1. monoclinic RbMnF4·H2O (space group C2/c, #15): r2SCAN+U and HSE06 electronic permittivity 2.20, ionic permittivity 3.75, refractive index 1.48, birefringence 0.045, reflectance below the gap 0.038, electronic polarisability 7.79 Å³ per formula unit
2. Y2ScN3 (space group P-3m1), electrons: r2SCAN+SOC (remark: The undoped crystal's own electrons and holes change the coefficient by 10 μV/K or more up to 10¹⁸ per cm³ at 600 K and up to 10¹⁹ at 900 K, and the second set's often at heavier doping and lower temperature too. Those values hang on the gap, and on giving electrons and holes the same relaxation time. r2SCAN usually makes a gap too narrow. HSE06 gives these bands a gap of 0.98 eV) highest power factor over relaxation time (300 K) 9.6 ×10¹⁰ W/(m K² s), highest power factor over relaxation time (600 K) 26 ×10¹⁰ W/(m K² s), highest power factor over relaxation time (900 K) 46 ×10¹⁰ W/(m K² s)